Simulation summary

compound & space group & functional & band gap pressure coefficient [meV/GPa] & calculated band-gap deformation potential dE_g/d ln V [eV] & calculated a$_V$ (lowest direct gap) [eV] & inverse volume compressibility [GPa] \\
\hline
Na$_3$Rh(NO$_2$)$_6$ & No. 166 & r²SCAN & -22.1 & 0.82 & 0.79 & 37.2 \\